Simulation summary

Formula; Symmetry; Case; Theory; Result
Cd₂BeSSe₂; I4̄m2; -; DFT-PBE; "elastic modulus C13 47.02 GPa; elastic modulus C33 85.90 GPa; elastic modulus C44 29.30 GPa; VRH Poisson's ratio 0.321; speed of sound (longitudinal, polycrystalline) 4.196 km/s; isotropic aggregate V_S 2.157 km/s"
Fe₂MoO₄ (iron molybdenum oxide); Imma; -; PBE+U; ΔH_f -1.71 eV atom⁻¹
NbMo₃ intermetallic; P4/mmm; -; SevenNet-0 (machine-learned potential); mean atomic volume 16.4 Å³ per atom
RuCuAl intermetallic; F4̄3m; (111)-plane biaxial strain: +3%, cell clamped out of plane; vdW-DF2; lowest q = 0 optical phonon frequency ν_opt (minus sign if imaginary) 147.5 cm⁻¹